Computed values

| Compound | System | Functional | Remark | Result |
|---|---|---|---|---|
| β-Si3N4(0001) with OH and NH coverages of 6.0 and 6.0 nm⁻² | recoil ejection of OH from the surface, kick along the outward normal to the group OH as a whole, which has 1 O-Si bond to the surface and whose O is outermost, 1.50 nm² cell at 0 K | PBEsol on r2SCAN geometries | not checked against measurements | energy cost of removing a neutral OH group with both fragment and surface held rigid 6.26 eV |
| aqueous cleavage of the Ge-H bond of GeH(GeH3)2-H (a cluster model of germanium) by OH⁻ with N(CH3)4⁺ | microsolvated by 3 additional H2O, c(preassociated etchant) = 1 mol/L, direct path without an adduct | LC-ωPBE-D3(BJ)/SMD//B3LYP-D4 | this method missed its lab check; the change with temperature is unreliable; rough, as its top isn't a saddle; ωB97M-V's barriers for Ge and SiGe are far above those from measured etch rates | log10(k_Eyring/s⁻¹) per bond at 80 °C with 1 mol/L pre-associated etchant -5.6 |
| interstitial H in amorphous Ga-Zn oxide (Ga:Zn = 1:5) | 150-atom sample no. 5 | HSE06 + transition-state theory with r2SCAN prefactors | a learned potential made the glass; the activation energy is too high, to judge by measurements | log₁₀(D / cm² s⁻¹) at 100 °C for E_F = E_CBM, including trapping at q = -1 -18.2; log₁₀(D / cm² s⁻¹) at 200 °C for E_F = E_CBM, including trapping at q = -1 -14.4; log₁₀(D / cm² s⁻¹) at 300 °C for E_F = E_CBM, including trapping at q = -1 -11.9; log₁₀(D / cm² s⁻¹) at 400 °C for E_F = E_CBM, including trapping at q = -1 -10.1 |
| Ti(OiPr)4 adsorbed on amorphous HfO2 with 6.7 OH per nm² | coverage 0.42 per nm², intact | RPBE-D3//r2SCAN+rVV10 | not checked against measurements; one small patch, and a learned potential made the glass | electronic adsorption energy ΔE_ads, exothermic negative -1.88 eV |
| Si(110), with one H on each top Si atom, after adsorbing 9.6 H per nm² | reaction 1/2 H2(g) → H(surface), 1.25 nm² cell | RPBE//r2SCAN+rVV10 | r2SCAN+rVV10 missed its lab check on metals; a rebuilt layer, which a real surface needn't reach | cumulative average reaction energy up to this coverage, starting from zero 0.12 eV; mean energy of reaction for raising the coverage from 6.4 per nm² to this value 0.20 eV |
| 4H-SiC (P63mc) at a substitutional B doping level of 7.6×10²⁰/cm³ (1.56% of Si lattice sites) | periodic array of neutral dopants, site beside 4 C (hexagonal), at the undoped r2SCAN lattice, a competing form, moved to the site beside 4 C (quasi-cubic), site symmetry 3m | DFT-r2SCAN | not checked against measurements | relative energy ΔE with respect to the lowest-energy configuration of site symmetry 3m 0.03 eV; mean nearest-neighbour distance of boron 1.764 Å; shortest B nearest-neighbor distance 1.750 Å; longest B nearest-neighbor bond length 1.769 Å; B displacement from the substitutional site 0.02 Å |
| amorphous phase of InGaZnO4 (3 K/ps quench) | O atom (of a hydroxyl; neighbours Ga at 1.95 Å (which has 5 O), In at 2.14 Å (6 O); H at 0.982 Å; 0.98 Å from the defect) at interstitial H (charge +1; as a hydroxyl; nearest metals Ga at 2.3 Å, Ga at 2.7 Å, In at 2.8 Å, Zn at 2.9 Å and In at 3.0 Å) | DFT-r2SCAN | not checked against measurements; a learned potential made the glass; includes a lasting rearrangement of the glass; without the cell's charged background, about 0.2 eV higher per unit of positive charge; with the core hole its sign may differ | O 1s BE shift (initial state only) vs. mean O BE of the defect-free film 0.22 eV; O 1s BE shift (initial state only, same atom, defective minus pristine) 0.86 eV |
| clean Cu(111) | surface Cu atom (bonded to 9 Cu, and to F of the adsorbate; level with the adsorbate-free surface's top heavy atom; one of 5 alike) beside reacted GeF4 (split into F3Ge (on Cu) and F (on Cu)), adsorbate coverage of 1.14 per nm² | PBEsol ΔSCF on r2SCAN+rVV10 geometries | its lab check passed, but had no case like this; other products may be lower | Cu 2p3/2 BE (vs. E_F, one-point calibration to experiment) 932.35 eV; Cu 2p3/2 binding energy shift relative to the substrate peak -0.46 eV |
| amorphous AlF3 model | reaction AlI* + 2 F* → Al vacancy + AlF2I(g) at a top Al atom (originally bonded to 5 F), 1.39 nm² supercell | HSE06-D3(BJ)//r2SCAN+rVV10 | not checked against measurements; one site of one small amorphous model | energy change on desorption of the etch product 3.82 eV |
| bixbyite indium sesquioxide | native O interstitial neighboring a native O interstitial (O_i–O_i), lowest-energy configuration for each charge state | DFT-r2SCAN | not checked against measurements | lowest eigenvalue of the elastic dipole tensor in charge state 0 (positive for lattice expansion) 12.0 eV; median of the three elastic dipole tensor eigenvalues for the defect with charge 0 (positive when the crystal tends to expand) 17.9 eV; P_1 in the 0 charge state (elastic dipole principal values ordered P_1 ≥ P_2 ≥ P_3, positive for dilatation of the crystal) 21.5 eV |
| reaction Ir(EtCp)(cod)* + O* → Ir(EtCp)* + cyclo[CH(O)CH2CH2CHCHCH2CH2CH]* on Ir(111) | cod: 1,5-cyclooctadiene | harmonic transition-state theory on r2SCAN+rVV10//rev-vdW-DF2 | the same calculation in rev-vdW-DF2 missed its lab check on barriers; the path may rise further; only an estimate, as no saddle converged | log10 of the site-normalized forward rate constant in s⁻¹ at unit coverages, 200 °C 10.1; log10 of the site-normalized forward rate constant in s⁻¹ at unit coverages, 300 °C 10.4; log10 of the site-normalized forward rate constant in s⁻¹ at unit coverages, 400 °C 10.6; log10 of the site-normalized backward rate constant in s⁻¹ at unit coverages, 300 °C -10.0 |
| Si32P4O74 supercell representing PSG with Si/P = 8 | reaction P=O + NH3 → P(NH2)-OH of one molecule with one P=O bond, at one 1.45 Å bond picked as typical, with the attacked P bonded to 4 O, and the double bond's O to 1 P | transition-state theory on r2SCAN+rVV10 | not checked against measurements; the glass is a bond-switching model; may be several orders of magnitude too high; no tunnelling or back reaction | lg k at 25 °C (rate constant k in s⁻¹, reactant molecule already beside the bond) -18.9; lg r at 25 °C (reaction frequency r per bond in s⁻¹, gas uptake equilibrated at 1 bar) -18.9 |